Simulation summary

Crystal & Symmetry & System & Functional & Remark & Result \\
\hline
Al in place of Zn at the 180° domain wall on (10-10) in wurtzite ZnO & - & the zigzag inversion boundary IDB*, charge +1, one defect per 201 Å² of wall, wall moving held flat & r2SCAN on r2SCAN+rVV10 geometries & not checked against measurements; uncorrected for its images' field, which can attract the wall & barrier for the wall to step through the defect (easier direction) 2.685 eV; barrier for the wall to step through the defect (harder direction) 2.842 eV; highest overall climb for the wall to pass the defect (easier direction) 3.011 eV; highest overall climb for the wall to pass the defect (harder direction) 3.013 eV \\
the reaction NH3* + I* → NH2* + HI* on Si-terminated NiSi2(111) & - & - & harmonic transition-state theory on r2SCAN+rVV10//rev-vdW-DF2 & the same calculation in rev-vdW-DF2 missed its lab check on barriers; a lower minimum lies just before the saddle & log10 of the forward rate constant in s⁻¹ (200 °C, per site at unit coverages) 2.1; log10 of the forward rate constant in s⁻¹ (300 °C, per site at unit coverages) 4.3; log10 of the forward rate constant in s⁻¹ (400 °C, per site at unit coverages) 5.8 \\
amorphous SiOCN with 11% H (modelled as Si40O40N18C10H14) & - & one Xe atom, at one cell's bottleneck, in a ring of 11 Si, 2 C, 2 N and 7 O atoms, centred 2.32 Å from the nearest atom of the undisturbed glass, closest contact Xe to H 2.56 Å & r2SCAN+rVV10 & the glass is a bond-switching model & length of the hop over the barrier 8.5 Å; largest net move of an atom of the glass in the hop over the barrier 0.1 Å; barrier of that single hop from its shallower side (at coarser settings) 1.42 eV; barrier of that single hop from its deeper side (at coarser settings) 1.43 eV \\
WAl$_5$ & P6$_3$22 & tungsten on the aluminum site, Al 2d site & PBEsol + defect scattering theory & not checked against measurements; only the initial slope, as a whole at.% may add far less & residual resistivity in the dilute limit (averaged over directions) 73.4 μΩ cm per at.% \\